Calculated properties

CH3OH* dissociation to CH2OH* and H* on Rh(211) with 1.7 preadsorbed methylcyclopentadienyl groups per nm², cell cross-section 1.78 nm^2 by RPBE//rev-vdW-DF2 (remark: the layer has a lower arrangement that the search missed) -> reaction barrier measured from the adsorbed reactant 0.72 eV, reverse activation energy relative to the separately adsorbed products 0.83 eV
H2O* → OH* + H* on Ir(111) with 2.5 nm⁻² of preadsorbed N,N'-dimethylacetamidinate, 1.61 nm² cell, Me-amd: N,N'-dimethylacetamidinate by r²SCAN+rVV10//rev-vdW-DF2 (remark: the same calculation in rev-vdW-DF2 missed its lab check on clean surfaces' barriers) -> reaction barrier measured from the adsorbed reactant 0.77 eV, reverse activation energy relative to the separately adsorbed products 0.65 eV, transition-state energy relative to the gas-phase reactant 0.15 eV